HSE06 run on monoclinic HfO2 in P21/c, C on O's site next to interstitial Cu, in its lowest form at each charge (remark: not checked against measurements) finished: (0/-) defect level above the top of the valence band = 2.88 eV, rate of change with pressure of E_T − E_V for the (0/-1) level = 9 meV/GPa, shift per unit pressure of the (0/-1) trap depth measured from the conduction band edge, E_C − E_T = -9 meV/GPa
r²SCAN+rVV10 run on OH-terminated α-cristobalite SiO2(101) with 4.9 single Si-OH groups per nm², band of the O-H stretch of OH bonded to Si (2 modes per cell) at the reacting site before the step O-H* + Si(nPr)Cl3 → O-SiCl3* + C3H8, 1.6 nm² cell finished: d_avg of the bonds involved in the stretching mode = 0.964 Å, Cartesian spring constant between the bonded atoms along the internuclear axis = 48.9 eV/Å²
HSE06 + Boltzmann transport with a constant mean free path run on Lu6Ni2Ga in Immm, r2SCAN structure, axes a < b < c (remark: the same calculation in r2SCAN missed its lab check) finished: single-band carrier concentration at 295 K from the absolute value of the mean R_H = 1.45 ×10²² cm⁻³, Hall mobility at 295 K divided by the mean free path in nm = 1.22 cm²/Vs
DD-PBE0 run on N on O's site in amorphous In-Ga-Zn oxide (In:Ga:Zn = 4:2:3), Fermi level at the conduction band minimum, against ½N2 and ½O2 (remark: a learned potential made the glass; not checked against measurements, and a related check on crystals missed) finished: formation energy standard deviation among defect sites, charge +1 = 0.31 eV, formation energy standard deviation among defect sites, charge -1 = 0.33 eV
HSE06 on r²SCAN+rVV10 geometries run on TiO2 in the rutile structure with Ge occupying 1 of the Ti sites in 8 formula units, (101) film clamped to the lattice of IrO2, space group P-1 (remark: not checked against measurements) finished: calculated E_g = 3.5 eV
ωB97M-V//ωB97X-D3(BJ) run on gas-phase dissociation Ru(C4H6)(CO)⁺ → Ru(CO) + 1,3-C4H6⁺, ligand: butadiene (remark: not checked against measurements; unsure, as CCSD(T) disagrees) finished: fragmentation energy at 0 K = 4.32 eV
r2SCAN run on S at the Σ5 (001) twist grain boundary in bcc Mo, 1.01 solute atoms per nm² (remark: this method missed its lab check) finished: lowest segregation energy E_seg,min with respect to the most stable solute site in bulk Mo (negative if bound) = -2.68 eV
DD-PBE0 on HSE06 geometries run on beta-Si3N4, Sb-on-Si substitution (Sb_Si), charge 0, spin 1/2, about Cs symmetry, nucleus: Si with 4 N at 1.71 to 1.74 Å, 5.89 Å from the atom with the most spin, mean of 2 alike (remark: this charge is never the stable one) finished: site spin magnetisation (Voronoi-cell integration) = 0.003 electrons
r²SCAN with half a core hole run on amorphous In-Ga-Zn oxide (In:Ga:Zn = 4:1:1), O atom (neighbours Ga at 1.83 Å (which has 5 O), Zn at 1.94 Å (5 O), Zn at 2.10 Å (5 O), In at 2.17 Å (6 O)), defect-free, quenched sample 2, 1 eV broadening, energy scale calibrated to ZnO's measured peak (remark: not checked against measurements; a learned potential made the glass) finished: O K-edge absorption cross section at the 1st of 4 peaks = 0.86 Mb, O K-edge XAS peak cross-section (peak 2 of 4) = 0.89 Mb, oxygen K-edge X-ray absorption cross section at peak 3 of 4 = 0.73 Mb, absolute height of the 4th of 4 oxygen K-edge XAS peaks = 1.09 Mb
r²SCAN with HSE06 band edges run on m-ZrO2, Fe interstitial defect (Fe_i), in the growth that favours it most, with chemical potentials relative to the elements of 0 eV for Fe (remark: a lower state may be missing; not checked against measurements) finished: charge-state +3 formation energy (E_F at the VB maximum) = -5.93 eV, charge-state +2 formation energy (E_F at the VB maximum) = -3.76 eV, charge-state +1 formation energy (E_F at the VB maximum) = -0.46 eV, charge-state 0 formation energy (E_F at the VB maximum) = 3.63 eV, charge-state -1 formation energy (E_F at the VB maximum) = 8.05 eV, charge-state -2 formation energy (E_F at the VB maximum) = 13.22 eV
ωB97M-V//ωB97X-D3(BJ) run on gas-phase dissociative electron attachment e⁻ + ZrCpBr2 → ZrCpBr⁻ + Br (remark: not checked against measurements; a ground state's spin is unsure) finished: thermochemical threshold at 0 K = 3.67 eV
r2SCAN run on Si in Fd-3m, brittle cleavage along a (111) sheet of C solutes occupying Si lattice sites, 1.95 C per nm² or 1 per 4 primitive cells of the plane, neutral cell, cut between atomic planes 2.36 Å apart finished: energy per unit area to pull the two half-crystals rigidly apart by 0.25 Å = 0.278 J/m2, energy per unit area to pull the two half-crystals rigidly apart by 0.45 Å = 0.707 J/m2, energy per unit area to pull the two half-crystals rigidly apart by 0.56 Å = 0.965 J/m2, energy per unit area to pull the two half-crystals rigidly apart by 0.65 Å = 1.177 J/m2, energy per unit area to pull the two half-crystals rigidly apart by 0.9 Å = 1.738 J/m2, energy per unit area to pull the two half-crystals rigidly apart by 1.4 Å = 2.616 J/m2
r2SCAN run on amorphous In-Ga oxide (In:Ga = 3:1), Ga atom (bonded to 5 O; 3.12 Å from the defect) at an O vacancy (charge +2; the missing O was bonded to 3 In and 1 Ga; nearest metals In at 2.2 Å, Ga at 2.3 Å, In at 2.3 Å, In at 2.8 Å and Ga at 3.1 Å) (remark: not checked against measurements; a learned potential made the glass; without the cell's charged background, about 0.2 eV higher per unit of positive charge; with the core hole its sign may differ) finished: Ga 1s BE shift (initial state only) vs. mean Ga BE of the defect-free film = 0.27 eV, defect-induced initial-state shift in the Ga 1s binding energy of the same atom = -0.01 eV
ωB97X-D3(BJ) run on gas-phase ligand exchange Mo((CH3)3CN)2(N(CH3)2)2 + Si2H6 → MoH((CH3)3CN)2(N(CH3)2) + CH3N(CH3)SiH2SiH3 finished: d(Mo–H) of the new bond in the first product = 1.72 Å, MBO of the newly formed Mo–H bond in product 1 = 0.90, Mo Hirshfeld charge (first product) = 0.65 e, distance between the newly bonded Si and N atoms in the second product = 1.72 Å, BO_Mayer(Si–N) of the new bond in product 2 = 1.12, q_Hirshfeld(Si) at the reaction site in the second product = 0.26 e
rev-vdW-DF2 run on an adlayer of SiCl on Pt(111), 1.29 nm² cell finished: work function at a coverage of 0.8 per nm² = 5.75 eV, average QTAIM (Bader) charge per adsorbate at 0.8 nm⁻² = 1.33 e, work function at a coverage of 3.1 per nm² = 5.33 eV, average QTAIM (Bader) charge per adsorbate at 3.1 nm⁻² = 1.31 e, work function at a coverage of 6.2 per nm² = 5.33 eV, average QTAIM (Bader) charge per adsorbate at 6.2 nm⁻² = 1.26 e
ωB97X-D3(BJ) run on insertion reaction MoO2F2 + SiH2 → MoO2(SiH2F)F in the gas phase (remark: a species has a lower, rearranged form) finished: Mo–F distance in the product (broken bond) = 3.42 Å, residual Mo···F Mayer bond order in the product after cleavage of that bond = 0.02, new Mo–Si bond length in the product = 2.56 Å, BO_Mayer(Mo–Si) of the new bond in the product = 0.92, new Si–F bond length in the product = 1.61 Å, BO_Mayer(Si–F) of the new bond in the product = 1.08
ωB97M-V//ωB97X-D3(BJ) run on ionizing electron–CH2FCF3 collision in the gas phase that yields the CF3 cation, a neutral CH2F fragment and 2 free electrons, parent molecule: 1,1,1,2-tetrafluoroethane finished: thermochemical threshold at 0 K = 13.11 eV
detailed balance with unit sticking on optB88-vdW//rev-vdW-DF2 run on Cu(dmap)2 adsorbed on Al-terminated θ-CuAl2(001), dmap: 1-dimethylamino-2-propoxide (remark: the same calculation in rev-vdW-DF2 missed its lab check on binding energies) finished: log10(k_d/s⁻¹) for desorption at 200 °C = -31.5, log10(k_d/s⁻¹) for desorption at 300 °C = -22.7, log10(k_d/s⁻¹) for desorption at 400 °C = -16.6
optB88-vdW//r²SCAN+rVV10 run on bare tungsten(110), dicarbonyl(methylcyclopentadienyl)(nitrosyl)molybdenum adsorbed on a full inhibitor layer of (dimethylamino)trimethylsilane (bound by SiMe3(NMe2) → SiC5H14N* + ½ H2; 2.0 per nm²), 1.48 nm² cell (remark: not checked against measurements) finished: adsorption energy for molecular (undissociated) adsorption, negative if favorable = -0.77 eV
optB88-vdW//rev-vdW-DF2 run on C2H2 adsorbed on Mo/N-terminated β-Mo2N(001) (remark: the same calculation in rev-vdW-DF2 missed its lab check on binding energies) finished: G_ads (harmonic), 10 Pa, 200 °C = -1.49 eV, G_ads (harmonic), 10 Pa, 300 °C = -1.24 eV, G_ads (harmonic), 10 Pa, 400 °C = -0.99 eV
harmonic transition-state theory on optB88-vdW//rev-vdW-DF2 run on SiH2I2(ads) → SiHI2(ads) + H(ads) on NiSi(010) (Ni/Si termination, b < a < c) (remark: the same calculation in rev-vdW-DF2 missed its lab check on barriers) finished: decadic logarithm of the forward rate coefficient in s⁻¹ at 200 °C = 12.8, decadic logarithm of the forward rate coefficient in s⁻¹ at 300 °C = 12.9, decadic logarithm of the forward rate coefficient in s⁻¹ at 400 °C = 13.0, log10 of the reaction probability per incident gas molecule at 300 °C = 0.0
transition-state theory on r²SCAN+rVV10 run on bare ruthenium(0001), reaction Ru(dmpd)2 → C14H21Ru* + H* (by C-H scission; Ru(dmpd)2 = bis(2,4-dimethylpentadienyl)ruthenium), 1.01 nm² cell, gas at 10 Pa (remark: this method missed its lab check on sticking probabilities; crowded by its periodic images; the adsorbed molecule has a nearly broken bond) finished: lg(r_net / s⁻¹) per site, competing pathways excluded, T = 150 °C = 4.2, lg(r_net / s⁻¹) per site, competing pathways excluded, T = 250 °C = 4.1, lg(r_net / s⁻¹) per site, competing pathways excluded, T = 350 °C = 4.1, lg(r_net / s⁻¹) per site, competing pathways excluded, T = 450 °C = 4.1
HSE06 run on 4H-SiC, vacancy–Mg complex (V_C–Mg_Si), on the hexagonal site of C and the quasi-cubic site of Si, net spin 0 μB at charge 0 and 1 μB at charge -1 finished: (0/-) defect level above the top of the valence band = 2.26 eV, (0/-) defect level below the bottom of the conduction band = 0.88 eV
r²SCAN+rVV10 run on hydroxylated wurtzite ZnO(0001) surface with a bridging OH density of 5.6 nm⁻², reaction O-H* + SiH3(NiPr2) → O-SiH3* + HNiPr2 (first ligand exchange), 1.08 nm² cell (remark: the polar slab has an unscreened field) finished: transition-state Bader charge of the reacting H atom = 0.56 e, transition-state Bader charge of the reacting Si atom = 2.95 e, transition-state Bader charge of the reacting N atom = -1.32 e